According to DFT-PBEsol, Zn incorporated on the Sn sublattice in cubic Sn1 Ti3 (Pm-3m) (12.5% Zn doping) has a density of states within about 0.4 eV of the Fermi level of 1.419 states/eV per atom.
At the DFT (LDA) level, Bi incorporated on the Ge sublattice in orthorhombic Cu2 Ge1 S3 (Imm2) (substituted fraction x = 1/5) shows a density of states within about 0.4 eV of the Fermi level of 0.289 states/eV per atom.
According to mBEEF, hexagonal Cu3 Ga1 Mg2 (P63/mmc) (remark: doubtful) has a density of states within about 0.4 eV of the Fermi level of 0.246 states/eV per atom.
According to DFT-HSE06, a neutral Ag self-interstitial in tetragonal Ag1 Y4 (I4/m) (25-atom simulation cell) has a density of states within about 0.4 eV of the Fermi level of 1.032 states/eV per atom.
At the DFT-HSE06 level, a neutral Sc-on-Mo antisite (next to 6 Mo and 2 Sc) in ScMo5 (Cmmm) (36-atom cell) shows a density of states within about 0.4 eV of the Fermi level of 0.551 states/eV per atom.
At the DFT-HSE06 level, Ge incorporated on the C sublattice (site 4 of 8) in trigonal C8 Mo1 Si3 Ta4 (P3m1) (substituted fraction x = 1/24) shows a density of states within about 0.4 eV of the Fermi level of 0.286 states/eV per atom.
According to HSE12, Ga incorporated on the Ir sublattice in CsCl-type IrAl (substituted fraction x = 1/16) has a density of states within about 0.4 eV of the Fermi level of 0.172 states/eV per atom.
At the DFT-r2SCAN level, hexagonal Ir1 Pd5 (P-6m2) shows a density of states within about 0.4 eV of the Fermi level of 1.680 states/eV per atom.
At the DFT-HSE06 level, orthorhombic Co2 Cu1 Nb1 Ti1 (Pmc21) shows a density of states within about 0.4 eV of the Fermi level of 0.497 states/eV per atom.
According to DFT-PBEsol, FeB-type YCu has a density of states within about 0.4 eV of the Fermi level of 0.785 states/eV per atom.
At the DFT (LDA) level, rhombohedral Hf1 N5 Ti3 Zr1 (R3m) shows a density of states within about 0.4 eV of the Fermi level of 0.386 states/eV per atom.
At the vdW-DF3-opt1 level, a neutral vacant Sc site (14-fold site) in rhombohedral Al1 Sc4 Zn3 (R-3m) (32-atom simulation cell) shows a density of states within about 0.4 eV of the Fermi level of 0.805 states/eV per atom.